Compound & Symmetry & Theory & Calculated band gap [eV] \\
\hline
monoclinic Hf$_4$Nb$_6$CdSn$_4$C$_8$ & P2/m, No. 10 & r²SCAN & 0.00 \\
hexagonal CaNi$_3$B$_2$ & P6/mmm, No. 191 & r²SCAN & 0.00 \\
monoclinic Cd$_2$Sn$_2$SbAs$_3$ & C2, No. 5 & HSE06 & 0.18 \\
triclinic Bi$_7$As$_9$O$_{24}$ & P1, No. 1 & r²SCANh & 3.75 \\